gaseous WOF (partial pressure 10 Pa in 100 Pa of N2) was studied in unimolecular rate theory on CCSD(T)//PBE0-D3(BJ) (remark: the same calculation in ωB97M-V missed its lab check on main-group rates; spin-orbit coupling is treated only roughly; a ground state's spin is unsure), where its log10(k_max / s⁻¹) for total one-step unimolecular decomposition at 100 °C, with k_max an upper bound equals -67.5, its log10(k_max / s⁻¹) for total one-step unimolecular decomposition at 200 °C, with k_max an upper bound equals -51.2, its log10(k_max / s⁻¹) for total one-step unimolecular decomposition at 300 °C, with k_max an upper bound equals -40.6 and its log10(k_max / s⁻¹) for total one-step unimolecular decomposition at 400 °C, with k_max an upper bound equals -33.2. gaseous CH3CH2CCH (10 Pa in 100 Pa of N2) was studied in unimolecular rate theory on CCSD(T)//PBE0-D3(BJ) (remark: the same calculation in ωB97M-V missed its lab check on main-group rates; faster routes may be missing), where its log10(k_max / s⁻¹) for total one-step unimolecular decomposition at 100 °C, with k_max an upper bound equals -27.4, its log10(k_max / s⁻¹) for total one-step unimolecular decomposition at 200 °C, with k_max an upper bound equals -17.7, its log10(k_max / s⁻¹) for total one-step unimolecular decomposition at 300 °C, with k_max an upper bound equals -11.4, its log10(k_max / s⁻¹) for total one-step unimolecular decomposition at 400 °C, with k_max an upper bound equals -7.1 and its temperature at which the upper bound on the total single-step unimolecular decomposition rate constant reaches 0.01 s⁻¹ equals 585 °C. gaseous Si(CH3)3(OC(CF3)(CHC(CF3)(O))) (partial pressure 10 Pa in 100 Pa of N2) was studied in unimolecular rate theory on r2SCAN-D4//PBE0-D3(BJ) (remark: the same calculation in ωB97M-V missed its lab check on main-group rates; faster routes may be missing), where its log10(k_max / s⁻¹) for total one-step unimolecular decomposition at 100 °C, with k_max an upper bound equals 0.5, its log10(k_max / s⁻¹) for total one-step unimolecular decomposition at 200 °C, with k_max an upper bound equals 4.1, its log10(k_max / s⁻¹) for total one-step unimolecular decomposition at 300 °C, with k_max an upper bound equals 6.2, its log10(k_max / s⁻¹) for total one-step unimolecular decomposition at 400 °C, with k_max an upper bound equals 6.8 and its temperature at which the upper bound on the total single-step unimolecular decomposition rate constant reaches 0.01 s⁻¹ equals 50 °C. gaseous BF3 (partial pressure 10 Pa in 100 Pa of N2) was studied in unimolecular rate theory on PBE0-D3(BJ) (remark: the same calculation in ωB97M-V missed its lab check on main-group rates), where its log10(k_max / s⁻¹) for total one-step unimolecular decomposition at 100 °C, with k_max an upper bound equals -82.4, its log10(k_max / s⁻¹) for total one-step unimolecular decomposition at 200 °C, with k_max an upper bound equals -62.2, its log10(k_max / s⁻¹) for total one-step unimolecular decomposition at 300 °C, with k_max an upper bound equals -49.1 and its log10(k_max / s⁻¹) for total one-step unimolecular decomposition at 400 °C, with k_max an upper bound equals -39.9. gaseous CH3C(CH3)2CH3 (partial pressure 10 Pa in 100 Pa of N2) was studied in unimolecular rate theory on PBE0-D3(BJ) (remark: the same calculation in ωB97M-V missed its lab check on main-group rates), where its log10(k_max / s⁻¹) for total one-step unimolecular decomposition at 100 °C, with k_max an upper bound equals -27.7, its log10(k_max / s⁻¹) for total one-step unimolecular decomposition at 200 °C, with k_max an upper bound equals -17.5, its log10(k_max / s⁻¹) for total one-step unimolecular decomposition at 300 °C, with k_max an upper bound equals -10.9, its log10(k_max / s⁻¹) for total one-step unimolecular decomposition at 400 °C, with k_max an upper bound equals -6.2 and its temperature at which the upper bound on the total single-step unimolecular decomposition rate constant reaches 0.01 s⁻¹ equals 525 °C. gaseous SiBr2I2 (partial pressure 10 Pa in 100 Pa of N2) was studied in unimolecular rate theory on ωB97M-V//PBE0-D3(BJ) (remark: this method missed its lab check on main-group rates), where its log10(k_max / s⁻¹) for total one-step unimolecular decomposition at 100 °C, with k_max an upper bound equals -21.7, its log10(k_max / s⁻¹) for total one-step unimolecular decomposition at 200 °C, with k_max an upper bound equals -14.2, its log10(k_max / s⁻¹) for total one-step unimolecular decomposition at 300 °C, with k_max an upper bound equals -9.4, its log10(k_max / s⁻¹) for total one-step unimolecular decomposition at 400 °C, with k_max an upper bound equals -6.1 and its temperature at which the upper bound on the total single-step unimolecular decomposition rate constant reaches 0.01 s⁻¹ equals 600 °C. gaseous MoCl5 (partial pressure 10 Pa in 100 Pa of N2) was studied in unimolecular rate theory on ωB97M-V//PBE0-D3(BJ) (remark: this method missed its lab check on main-group rates), where its log10(k_max / s⁻¹) for total one-step unimolecular decomposition at 100 °C, with k_max an upper bound equals -6.4, its log10(k_max / s⁻¹) for total one-step unimolecular decomposition at 200 °C, with k_max an upper bound equals -2.2, its log10(k_max / s⁻¹) for total one-step unimolecular decomposition at 300 °C, with k_max an upper bound equals 0.4, its log10(k_max / s⁻¹) for total one-step unimolecular decomposition at 400 °C, with k_max an upper bound equals 2.0 and its temperature at which the upper bound on the total single-step unimolecular decomposition rate constant reaches 0.01 s⁻¹ equals 205 °C. gaseous Al(CH3)2I (partial pressure 10 Pa in 100 Pa of N2) was studied in unimolecular rate theory on r2SCAN-D4//PBE0-D3(BJ) (remark: the same calculation in ωB97M-V missed its lab check on main-group rates), where its log10(k_max / s⁻¹) for total one-step unimolecular decomposition at 100 °C, with k_max an upper bound equals -25.8, its log10(k_max / s⁻¹) for total one-step unimolecular decomposition at 200 °C, with k_max an upper bound equals -16.5, its log10(k_max / s⁻¹) for total one-step unimolecular decomposition at 300 °C, with k_max an upper bound equals -10.4, its log10(k_max / s⁻¹) for total one-step unimolecular decomposition at 400 °C, with k_max an upper bound equals -6.2 and its temperature at which the upper bound on the total single-step unimolecular decomposition rate constant reaches 0.01 s⁻¹ equals 545 °C. gaseous H2 (partial pressure 10 Pa in 100 Pa of N2) was studied in unimolecular rate theory on CCSD(T)//PBE0-D3(BJ) (remark: the same calculation in ωB97M-V missed its lab check on main-group rates), where its log10(k_max / s⁻¹) for total one-step unimolecular decomposition at 100 °C, with k_max an upper bound equals -52.9, its log10(k_max / s⁻¹) for total one-step unimolecular decomposition at 200 °C, with k_max an upper bound equals -40.2, its log10(k_max / s⁻¹) for total one-step unimolecular decomposition at 300 °C, with k_max an upper bound equals -31.9 and its log10(k_max / s⁻¹) for total one-step unimolecular decomposition at 400 °C, with k_max an upper bound equals -26.1. Within unimolecular rate theory on r2SCAN-D4//PBE0-D3(BJ), gaseous cyclo[CH2CHCHCH2CHCHCHCH] (partial pressure 10 Pa in 100 Pa of N2) (remark: the same calculation in ωB97M-V missed its lab check on main-group rates; faster routes may be missing) is found to have a log10(k_max / s⁻¹) for total one-step unimolecular decomposition at 100 °C, with k_max an upper bound of -21.5, a log10(k_max / s⁻¹) for total one-step unimolecular decomposition at 200 °C, with k_max an upper bound of -13.4, a log10(k_max / s⁻¹) for total one-step unimolecular decomposition at 300 °C, with k_max an upper bound of -8.1, a log10(k_max / s⁻¹) for total one-step unimolecular decomposition at 400 °C, with k_max an upper bound of -4.3 and a temperature at which the upper bound on the total single-step unimolecular decomposition rate constant reaches 0.01 s⁻¹ of 480 °C. Within unimolecular rate theory on CCSD(T)//PBE0-D3(BJ), gaseous cyclo[C(CHCH2)CHCHCHCHCH] (partial pressure 10 Pa in 100 Pa of N2) (remark: the same calculation in ωB97M-V missed its lab check on main-group rates; faster routes may be missing) is found to have a log10(k_max / s⁻¹) for total one-step unimolecular decomposition at 100 °C, with k_max an upper bound of -43.6, a log10(k_max / s⁻¹) for total one-step unimolecular decomposition at 200 °C, with k_max an upper bound of -30.8, a log10(k_max / s⁻¹) for total one-step unimolecular decomposition at 300 °C, with k_max an upper bound of -22.4 and a log10(k_max / s⁻¹) for total one-step unimolecular decomposition at 400 °C, with k_max an upper bound of -16.5. gaseous ZrCl4 (10 Pa in 100 Pa of N2) was studied in unimolecular rate theory on r2SCAN-D4//PBE0-D3(BJ) (remark: the same calculation in ωB97M-V missed its lab check on main-group rates), where its log10(k_max / s⁻¹) for total one-step unimolecular decomposition at 100 °C, with k_max an upper bound equals -50.0, its log10(k_max / s⁻¹) for total one-step unimolecular decomposition at 200 °C, with k_max an upper bound equals -35.9, its log10(k_max / s⁻¹) for total one-step unimolecular decomposition at 300 °C, with k_max an upper bound equals -26.8 and its log10(k_max / s⁻¹) for total one-step unimolecular decomposition at 400 °C, with k_max an upper bound equals -20.5. gaseous C6H6 (partial pressure 10 Pa in 100 Pa of N2) was studied in unimolecular rate theory on r2SCAN-D4//PBE0-D3(BJ) (remark: the same calculation in ωB97M-V missed its lab check on main-group rates; faster routes may be missing), where its log10(k_max / s⁻¹) for total one-step unimolecular decomposition at 100 °C, with k_max an upper bound equals -45.0, its log10(k_max / s⁻¹) for total one-step unimolecular decomposition at 200 °C, with k_max an upper bound equals -31.8, its log10(k_max / s⁻¹) for total one-step unimolecular decomposition at 300 °C, with k_max an upper bound equals -23.1 and its log10(k_max / s⁻¹) for total one-step unimolecular decomposition at 400 °C, with k_max an upper bound equals -17.0. gaseous Ni(iPr-dad)2 (10 Pa in 100 Pa of N2, iPr-dad: 1,4-diisopropyl-1,4-diazabutadiene) was studied in unimolecular rate theory on ωB97M(2)//PBE0-D3(BJ) (remark: the same calculation in ωB97M-V missed its lab check on main-group rates; the fastest channel needs a change of spin, so may be far slower; a ground state's spin is unsure), where its log10(k_max / s⁻¹) for total one-step unimolecular decomposition at 100 °C, with k_max an upper bound equals -9.6, its log10(k_max / s⁻¹) for total one-step unimolecular decomposition at 200 °C, with k_max an upper bound equals -3.0, its log10(k_max / s⁻¹) for total one-step unimolecular decomposition at 300 °C, with k_max an upper bound equals 1.3, its log10(k_max / s⁻¹) for total one-step unimolecular decomposition at 400 °C, with k_max an upper bound equals 4.3 and its temperature at which the upper bound on the total single-step unimolecular decomposition rate constant reaches 0.01 s⁻¹ equals 220 °C. Within unimolecular rate theory on PBE0-D3(BJ), gaseous Pt(CH2CHCH2)2 (10 Pa in 100 Pa of N2) (remark: the same calculation in ωB97M-V missed its lab check on main-group rates) is found to have a log10(k_max / s⁻¹) for total one-step unimolecular decomposition at 100 °C, with k_max an upper bound of -19.2, a log10(k_max / s⁻¹) for total one-step unimolecular decomposition at 200 °C, with k_max an upper bound of -10.9, a log10(k_max / s⁻¹) for total one-step unimolecular decomposition at 300 °C, with k_max an upper bound of -5.5, a log10(k_max / s⁻¹) for total one-step unimolecular decomposition at 400 °C, with k_max an upper bound of -1.8 and a temperature at which the upper bound on the total single-step unimolecular decomposition rate constant reaches 0.01 s⁻¹ of 395 °C. gaseous NbI5 (10 Pa in 100 Pa of N2) was studied in unimolecular rate theory on ωB97M(2)//PBE0-D3(BJ) (remark: the same calculation in ωB97M-V missed its lab check on main-group rates), where its log10(k_max / s⁻¹) for total one-step unimolecular decomposition at 100 °C, with k_max an upper bound equals -2.8, its log10(k_max / s⁻¹) for total one-step unimolecular decomposition at 200 °C, with k_max an upper bound equals 0.5, its log10(k_max / s⁻¹) for total one-step unimolecular decomposition at 300 °C, with k_max an upper bound equals 2.4, its log10(k_max / s⁻¹) for total one-step unimolecular decomposition at 400 °C, with k_max an upper bound equals 3.7 and its temperature at which the upper bound on the total single-step unimolecular decomposition rate constant reaches 0.01 s⁻¹ equals 120 °C. gaseous CH3CH(CH3)CH2CH(CH3)CH3 (partial pressure 10 Pa in 100 Pa of N2) was studied in unimolecular rate theory on r2SCAN-D4//PBE0-D3(BJ) (remark: the same calculation in ωB97M-V missed its lab check on main-group rates), where its log10(k_max / s⁻¹) for total one-step unimolecular decomposition at 100 °C, with k_max an upper bound equals -23.2, its log10(k_max / s⁻¹) for total one-step unimolecular decomposition at 200 °C, with k_max an upper bound equals -13.8, its log10(k_max / s⁻¹) for total one-step unimolecular decomposition at 300 °C, with k_max an upper bound equals -7.7, its log10(k_max / s⁻¹) for total one-step unimolecular decomposition at 400 °C, with k_max an upper bound equals -3.4 and its temperature at which the upper bound on the total single-step unimolecular decomposition rate constant reaches 0.01 s⁻¹ equals 440 °C. gaseous Ru(acac)3 (10 Pa in 100 Pa of N2, acac: acetylacetonate) was studied in unimolecular rate theory on r2SCAN-D4//PBE0-D3(BJ) (remark: the same calculation in ωB97M-V missed its lab check on main-group rates), where its log10(k_max / s⁻¹) for total one-step unimolecular decomposition at 100 °C, with k_max an upper bound equals -14.5, its log10(k_max / s⁻¹) for total one-step unimolecular decomposition at 200 °C, with k_max an upper bound equals -7.6, its log10(k_max / s⁻¹) for total one-step unimolecular decomposition at 300 °C, with k_max an upper bound equals -3.1, its log10(k_max / s⁻¹) for total one-step unimolecular decomposition at 400 °C, with k_max an upper bound equals 0.1 and its temperature at which the upper bound on the total single-step unimolecular decomposition rate constant reaches 0.01 s⁻¹ equals 330 °C. Within unimolecular rate theory on ωB97M(2)//PBE0-D3(BJ), gaseous SiClI3 (partial pressure 10 Pa in 100 Pa of N2) (remark: the same calculation in ωB97M-V missed its lab check on main-group rates) is found to have a log10(k_max / s⁻¹) for total one-step unimolecular decomposition at 100 °C, with k_max an upper bound of -23.1, a log10(k_max / s⁻¹) for total one-step unimolecular decomposition at 200 °C, with k_max an upper bound of -15.2, a log10(k_max / s⁻¹) for total one-step unimolecular decomposition at 300 °C, with k_max an upper bound of -10.3, a log10(k_max / s⁻¹) for total one-step unimolecular decomposition at 400 °C, with k_max an upper bound of -6.9 and a temperature at which the upper bound on the total single-step unimolecular decomposition rate constant reaches 0.01 s⁻¹ of 635 °C. gaseous CF2CCHC(CF2)OH (partial pressure 10 Pa in 100 Pa of N2) was studied in unimolecular rate theory on ωB97M-V//PBE0-D3(BJ) (remark: this method missed its lab check on main-group rates; faster routes may be missing), where its log10(k_max / s⁻¹) for total one-step unimolecular decomposition at 100 °C, with k_max an upper bound equals -30.1, its log10(k_max / s⁻¹) for total one-step unimolecular decomposition at 200 °C, with k_max an upper bound equals -20.2, its log10(k_max / s⁻¹) for total one-step unimolecular decomposition at 300 °C, with k_max an upper bound equals -13.7, its log10(k_max / s⁻¹) for total one-step unimolecular decomposition at 400 °C, with k_max an upper bound equals -9.2 and its temperature at which the upper bound on the total single-step unimolecular decomposition rate constant reaches 0.01 s⁻¹ equals 655 °C. gaseous ZnI2 (partial pressure 10 Pa in 100 Pa of N2) was studied in unimolecular rate theory on ωB97M-V//PBE0-D3(BJ) (remark: this method missed its lab check on main-group rates), where its log10(k_max / s⁻¹) for total one-step unimolecular decomposition at 100 °C, with k_max an upper bound equals -30.1, its log10(k_max / s⁻¹) for total one-step unimolecular decomposition at 200 °C, with k_max an upper bound equals -21.5, its log10(k_max / s⁻¹) for total one-step unimolecular decomposition at 300 °C, with k_max an upper bound equals -16.0 and its log10(k_max / s⁻¹) for total one-step unimolecular decomposition at 400 °C, with k_max an upper bound equals -12.2. gaseous CH3CH(CH3)NCCH2 (10 Pa in 100 Pa of N2) was studied in unimolecular rate theory on ωB97M-V//PBE0-D3(BJ) (remark: this method missed its lab check on main-group rates; faster routes may be missing), where its log10(k_max / s⁻¹) for total one-step unimolecular decomposition at 100 °C, with k_max an upper bound equals -12.1, its log10(k_max / s⁻¹) for total one-step unimolecular decomposition at 200 °C, with k_max an upper bound equals -5.4, its log10(k_max / s⁻¹) for total one-step unimolecular decomposition at 300 °C, with k_max an upper bound equals -1.2, its log10(k_max / s⁻¹) for total one-step unimolecular decomposition at 400 °C, with k_max an upper bound equals 1.4 and its temperature at which the upper bound on the total single-step unimolecular decomposition rate constant reaches 0.01 s⁻¹ equals 280 °C. gaseous MoH2Cp2 (partial pressure 10 Pa in 100 Pa of N2) was studied in unimolecular rate theory on PBE0-D3(BJ) (remark: the same calculation in ωB97M-V missed its lab check on main-group rates; the fastest channel needs a change of spin, so may be far slower), where its log10(k_max / s⁻¹) for total one-step unimolecular decomposition at 100 °C, with k_max an upper bound equals -6.5, its log10(k_max / s⁻¹) for total one-step unimolecular decomposition at 200 °C, with k_max an upper bound equals -1.9, its log10(k_max / s⁻¹) for total one-step unimolecular decomposition at 300 °C, with k_max an upper bound equals 1.2, its log10(k_max / s⁻¹) for total one-step unimolecular decomposition at 400 °C, with k_max an upper bound equals 3.3 and its temperature at which the upper bound on the total single-step unimolecular decomposition rate constant reaches 0.01 s⁻¹ equals 195 °C. Within unimolecular rate theory on ωB97M(2)//PBE0-D3(BJ), gaseous (CH3)2NNH2 (10 Pa in 100 Pa of N2) (remark: the same calculation in ωB97M-V missed its lab check on main-group rates) is found to have a log10(k_max / s⁻¹) for total one-step unimolecular decomposition at 100 °C, with k_max an upper bound of -18.0, a log10(k_max / s⁻¹) for total one-step unimolecular decomposition at 200 °C, with k_max an upper bound of -10.2, a log10(k_max / s⁻¹) for total one-step unimolecular decomposition at 300 °C, with k_max an upper bound of -5.3, a log10(k_max / s⁻¹) for total one-step unimolecular decomposition at 400 °C, with k_max an upper bound of -2.0 and a temperature at which the upper bound on the total single-step unimolecular decomposition rate constant reaches 0.01 s⁻¹ of 400 °C. gaseous Pt(CH3)3Cp (10 Pa in 100 Pa of N2) was studied in unimolecular rate theory on ωB97M(2)//PBE0-D3(BJ) (remark: the same calculation in ωB97M-V missed its lab check on main-group rates; faster routes may be missing), where its log10(k_max / s⁻¹) for total one-step unimolecular decomposition at 100 °C, with k_max an upper bound equals -13.6, its log10(k_max / s⁻¹) for total one-step unimolecular decomposition at 200 °C, with k_max an upper bound equals -6.9, its log10(k_max / s⁻¹) for total one-step unimolecular decomposition at 300 °C, with k_max an upper bound equals -2.4, its log10(k_max / s⁻¹) for total one-step unimolecular decomposition at 400 °C, with k_max an upper bound equals 0.7 and its temperature at which the upper bound on the total single-step unimolecular decomposition rate constant reaches 0.01 s⁻¹ equals 310 °C. Within unimolecular rate theory on PBE0-D3(BJ), gaseous Rh(CH2CHCHCH2)Cp (partial pressure 10 Pa in 100 Pa of N2) (remark: the same calculation in ωB97M-V missed its lab check on main-group rates; the fastest channel needs a change of spin, so may be far slower) is found to have a log10(k_max / s⁻¹) for total one-step unimolecular decomposition at 100 °C, with k_max an upper bound of -25.1, a log10(k_max / s⁻¹) for total one-step unimolecular decomposition at 200 °C, with k_max an upper bound of -15.5, a log10(k_max / s⁻¹) for total one-step unimolecular decomposition at 300 °C, with k_max an upper bound of -9.2, a log10(k_max / s⁻¹) for total one-step unimolecular decomposition at 400 °C, with k_max an upper bound of -4.9 and a temperature at which the upper bound on the total single-step unimolecular decomposition rate constant reaches 0.01 s⁻¹ of 490 °C. Within unimolecular rate theory on CCSD(T)//PBE0-D3(BJ), gaseous cyclo[C(CH2CH3)(SiH3)CHCHCHCH] (partial pressure 10 Pa in 100 Pa of N2) (remark: the same calculation in ωB97M-V missed its lab check on main-group rates; faster routes may be missing) is found to have a log10(k_max / s⁻¹) for total one-step unimolecular decomposition at 100 °C, with k_max an upper bound of -20.1, a log10(k_max / s⁻¹) for total one-step unimolecular decomposition at 200 °C, with k_max an upper bound of -11.6, a log10(k_max / s⁻¹) for total one-step unimolecular decomposition at 300 °C, with k_max an upper bound of -6.0, a log10(k_max / s⁻¹) for total one-step unimolecular decomposition at 400 °C, with k_max an upper bound of -2.0 and a temperature at which the upper bound on the total single-step unimolecular decomposition rate constant reaches 0.01 s⁻¹ of 400 °C. Within unimolecular rate theory on r2SCAN-D4//PBE0-D3(BJ), gaseous Ru(tmm)(CO)3 (10 Pa in 100 Pa of N2, tmm: trimethylenemethane) (remark: the same calculation in ωB97M-V missed its lab check on main-group rates) is found to have a log10(k_max / s⁻¹) for total one-step unimolecular decomposition at 100 °C, with k_max an upper bound of -9.7, a log10(k_max / s⁻¹) for total one-step unimolecular decomposition at 200 °C, with k_max an upper bound of -3.7, a log10(k_max / s⁻¹) for total one-step unimolecular decomposition at 300 °C, with k_max an upper bound of 0.2, a log10(k_max / s⁻¹) for total one-step unimolecular decomposition at 400 °C, with k_max an upper bound of 2.9 and a temperature at which the upper bound on the total single-step unimolecular decomposition rate constant reaches 0.01 s⁻¹ of 240 °C. Within unimolecular rate theory on CCSD(T)//PBE0-D3(BJ), gaseous SiCl4 (10 Pa in 100 Pa of N2) (remark: the same calculation in ωB97M-V missed its lab check on main-group rates) is found to have a log10(k_max / s⁻¹) for total one-step unimolecular decomposition at 100 °C, with k_max an upper bound of -45.7, a log10(k_max / s⁻¹) for total one-step unimolecular decomposition at 200 °C, with k_max an upper bound of -32.7, a log10(k_max / s⁻¹) for total one-step unimolecular decomposition at 300 °C, with k_max an upper bound of -24.4 and a log10(k_max / s⁻¹) for total one-step unimolecular decomposition at 400 °C, with k_max an upper bound of -18.6. gaseous CO (10 Pa in 100 Pa of N2) was studied in unimolecular rate theory on ωB97M-V//PBE0-D3(BJ) (remark: this method missed its lab check on main-group rates), where its log10(k_max / s⁻¹) for total one-step unimolecular decomposition at 100 °C, with k_max an upper bound equals -143.3, its log10(k_max / s⁻¹) for total one-step unimolecular decomposition at 200 °C, with k_max an upper bound equals -111.6, its log10(k_max / s⁻¹) for total one-step unimolecular decomposition at 300 °C, with k_max an upper bound equals -90.9 and its log10(k_max / s⁻¹) for total one-step unimolecular decomposition at 400 °C, with k_max an upper bound equals -76.4. Within unimolecular rate theory on ωB97M(2)//PBE0-D3(BJ), gaseous CH3NHCN (partial pressure 10 Pa in 100 Pa of N2) (remark: the same calculation in ωB97M-V missed its lab check on main-group rates; faster routes may be missing) is found to have a log10(k_max / s⁻¹) for total one-step unimolecular decomposition at 100 °C, with k_max an upper bound of -28.0, a log10(k_max / s⁻¹) for total one-step unimolecular decomposition at 200 °C, with k_max an upper bound of -18.6, a log10(k_max / s⁻¹) for total one-step unimolecular decomposition at 300 °C, with k_max an upper bound of -12.5, a log10(k_max / s⁻¹) for total one-step unimolecular decomposition at 400 °C, with k_max an upper bound of -8.4 and a temperature at which the upper bound on the total single-step unimolecular decomposition rate constant reaches 0.01 s⁻¹ of 670 °C. gaseous Rh(C2H4)2(acac) (10 Pa in 100 Pa of N2, acac: acetylacetonate) was studied in unimolecular rate theory on PBE0-D3(BJ) (remark: the same calculation in ωB97M-V missed its lab check on main-group rates), where its log10(k_max / s⁻¹) for total one-step unimolecular decomposition at 100 °C, with k_max an upper bound equals -5.2, its log10(k_max / s⁻¹) for total one-step unimolecular decomposition at 200 °C, with k_max an upper bound equals 0.0, its log10(k_max / s⁻¹) for total one-step unimolecular decomposition at 300 °C, with k_max an upper bound equals 3.3, its log10(k_max / s⁻¹) for total one-step unimolecular decomposition at 400 °C, with k_max an upper bound equals 5.5 and its temperature at which the upper bound on the total single-step unimolecular decomposition rate constant reaches 0.01 s⁻¹ equals 155 °C.